La₄Lu₃ScO₁₂ (P-1)
functional: PBEsol
highest Gamma-point phonon wavenumber of the calculated cell: 638.0 1/cm
ΔH_mix relative to LaLuO₃ (Pnma) and LaScO₃ (Pnma): 5.703 meV per atom

TaNb₂N₃ (P-62c)
functional: PET-OMat-S (machine-learned potential)
highest Gamma-point phonon wavenumber of the calculated cell: 669.3 1/cm
ΔH_mix relative to TaN (P-62m) and NbN (P-62m): -9.185 meV per atom

Ga₂PSb (I-42d)
functional: HSE12
highest Gamma-point phonon wavenumber of the calculated cell: 365.5 1/cm

H₃OCl (R3m)
functional: SevenNet-l3i5+D3(BJ) (machine-learned potential)
highest Gamma-point phonon wavenumber of the calculated cell: 2865 1/cm

Zr₃SeS₂ (R32)
functional: WC
highest Gamma-point phonon wavenumber of the calculated cell: 321.1 1/cm
ΔH_mix relative to ZrS (P-6m2) and ZrSe (P-6m2): 24.54 meV per atom

K₂LiScI₆ (I4/m)
functional: PBEsol
highest Gamma-point phonon wavenumber of the calculated cell: 238.1 1/cm

Na₂MnSnS₄ (I-4), (001) in-plane biaxial strain of +3%
functional: PET-OMat-S (machine-learned potential)
highest Gamma-point phonon wavenumber of the calculated cell: 337.4 1/cm
elastic strain energy: 3.334 meV per atom
average of the two in-plane principal stresses (tension taken as positive): 0.708 GPa

AgZn₂AlSeS₃ (Cm)
functional: r2SCAN
highest Gamma-point phonon wavenumber of the calculated cell: 439.2 1/cm
ΔH_mix relative to AgZn₂AlSe₄ (I-42m) and AgZn₂AlS₄ (I-42m): 4.361 meV per atom

CsK₂TeH (P4/mmm)
functional: PBEsol
highest Gamma-point phonon wavenumber of the calculated cell: 881.9 1/cm

CoTeO (P4/nmm)
functional: r2SCAN
remark: doubtful
highest Gamma-point phonon wavenumber of the calculated cell: 501.1 1/cm

Ag2Ga2SeSTe2 (C2)
functional: HSE06
highest Gamma-point phonon wavenumber of the calculated cell: 323.0 1/cm
ΔH_mix relative to AgGaSeTe (I212121) and AgGaSTe (I212121): -0.037 meV per atom

Y₃In₃Bi₂O₁₄ (C2)
functional: r2SCAN
highest Gamma-point phonon wavenumber of the calculated cell: 735.2 1/cm

Rb2NaInI2Cl2 (P2/m)
functional: r2SCAN
highest Gamma-point phonon wavenumber of the calculated cell: 163.0 1/cm

Al₃InNP₃ (Cm)
functional: r2SCAN
highest Gamma-point phonon wavenumber of the calculated cell: 685.0 1/cm
ΔH_mix relative to In₄NP₃ (Cm) and Al₄NP₃ (Cm): -35.81 meV per atom

NbFeNiIn (Imm2)
functional: MACE-MPA-0 (machine-learned potential)
highest Gamma-point phonon wavenumber of the calculated cell: 200.9 1/cm

PbClBr (P3m1)
functional: r²SCAN+rVV10
highest Gamma-point phonon wavenumber of the calculated cell: 165.5 1/cm